SrPbHf2O6 in Pmm2, orthorhombic, lattice fixed to that of BaPbHf2O6
functional: DFT (PBEsol)
mean nearest-neighbor separation: 2.164 Å
Sr-site bond length averaged over the 12 nearest neighbours: 2.916 Å